* HfSn2S3Se3, Pb at the Sn position (Pb_Sn) (next to 4 S and 2 Se) in a sheet, 25% Pb-doped: r2SCAN meta-GGA ionization energy 6.40 eV
* Ca3Cu4Ga4 intermetallic in I-43m, cubic, (100) surface plane, 11.2 Å thin film: r2SCAN meta-GGA ⟨d_NN⟩ 2.548 Å, film thickness measured between the outermost atomic centers 10.18 Å, minimum interatomic distance 2.309 Å
* 15R-carborundum in R3m, rhombohedral, Te at the Si position (Te_Si) (site 4 of 5), 1 of 35 replaced: r2SCAN meta-GGA substitution energy 7.58 eV
* zirconium iridium arsenide (ZrIrAs) in P-62m, hexagonal, (10-10) surface plane, 11.4 Å thin film: HSE06 hybrid DFT (remark: doubtful: it includes the strain energy of another functional's geometry) surface formation energy 1.85 J/m²
* MgSc2Hf intermetallic in P4/mmm, tetragonal, (110) surface plane, 11.3 Å thin film: r2SCAN meta-GGA electron work function 3.40 eV
* CaZnIn in Pnma, neutral In-on-Zn antisite, 24-atom cell: r2SCAN+SOC D(E) averaged from about 0.4 eV below to about 0.4 eV above E_F 0.364 states/eV per atom
* Ta3RhCo8 intermetallic in P2/m, monoclinic: DFT-LDA D(E) averaged from about 0.4 eV below to about 0.4 eV above E_F 1.080 states/eV per atom
* hafnium tantalum niobium boride (HfTaNb4B8) in C2/m, monoclinic: SCAN calculated bandgap energy 0.00 eV
* Zr2Te5S in Pm: LAK D(E) averaged from about 0.4 eV below to about 0.4 eV above E_F 0.171 states/eV per atom
* hafnium antimonide (Hf5Sb3) in Fmmm, orthorhombic: rev-vdW-DF2 D(E) averaged from about 0.4 eV below to about 0.4 eV above E_F 0.487 states/eV per atom
* YTiAu6 in Pmm2, neutral Au vacancy (site 2 of 4), 32-atom cell: r2SCAN meta-GGA mean outward displacement of first-shell atoms from the defect site -0.017 Å, largest atomic shift in the host crystal 0.283 Å
* copper gold oxide (CuAuO2) in P63/mmc, hexagonal, N at the O position (N_O), 1 of 16 replaced: BEEF-vdW (remark: doubtful: it includes the strain energy of another functional's geometry) substitution energy 2.84 eV
* AgCu2Al intermetallic in Pmmn, orthorhombic, (100) surface plane, 12.9 Å thin film: r2SCAN+SOC electron work function 4.82 eV
* cadmium mercury zinc telluride (Cd2HgZn3Te6) in P31m, trigonal: HSE06 hybrid DFT effective mass of electrons 0.10 m_e
* Y2RuNi3Ga4 intermetallic in P-4m2, tetragonal, neutral Ru-on-Y antisite (Ru_Y), simulation box of 30 atoms: vdW-DF-cx D(E) averaged from about 0.4 eV below to about 0.4 eV above E_F 0.585 states/eV per atom
* Hf3PTe3 in P21/m, monoclinic: DFT (PBEsol) D(E) averaged from about 0.4 eV below to about 0.4 eV above E_F 0.378 states/eV per atom, Voigt–Reuss–Hill shear modulus 45.40 GPa, aggregate Young's modulus Y (VRH) 110.8 GPa, polycrystalline Poisson's ratio ν (Hill average) 0.220, v_L (polycrystal) 3.648 km s⁻¹, v_t (polycrystal) 2.186 km s⁻¹
* TiIrCuAl intermetallic in F-43m, cubic: rev-vdW-DF2 D(E) averaged from about 0.4 eV below to about 0.4 eV above E_F 0.656 states/eV per atom
* sodium gold selenide (NaAuSe2) in P21/c, monoclinic, (010) surface plane, 12.5 Å thin film: MACE-MPA-0 (machine-learned potential) surface formation energy 0.56 J/m²
* MgGa2Se2Te2 in C2: HSE06 hybrid DFT Voigt–Reuss–Hill shear modulus 18.60 GPa, aggregate Young's modulus Y (VRH) 46.87 GPa, polycrystalline Poisson's ratio ν (Hill average) 0.260, v_L (polycrystal) 3.489 km s⁻¹, v_t (polycrystal) 1.986 km s⁻¹, elastic Debye temperature θ_D 213.9 K
* barium gold germanide (BaAu3Ge) in C2/m, monoclinic, As at the Ge position (As_Ge), 1 of 6 replaced: r2SCAN meta-GGA D(E) averaged from about 0.4 eV below to about 0.4 eV above E_F 0.360 states/eV per atom
* Sr2PtSn6 intermetallic in P-3m1, trigonal: r2SCAN meta-GGA atomic volume 27.0 Å³ per atom
* barium copper chromium telluride (BaCuCrTe3) in P21/m, monoclinic, neutral vacancy on the Te sublattice (V_Te) (next to 1 Cr and 3 Cu), 24 atoms per supercell, pure elements as reference: HSE06 hybrid DFT (remark: doubtful: it includes the strain energy of another functional's geometry) defect formation enthalpy ΔH_f 2.80 eV
* RbBe4As3 in P4/mmm, neutral Be-on-As antisite (8-fold site), 64-atom cell, from the pure elements: DFT-LDA (remark: doubtful: it includes the strain energy of another functional's geometry) defect formation enthalpy ΔH_f 2.22 eV
* YLuS3 in Cmcm, (110) surface, 10.7 Å film: DFT (PBEsol) surface formation energy 1.07 J/m²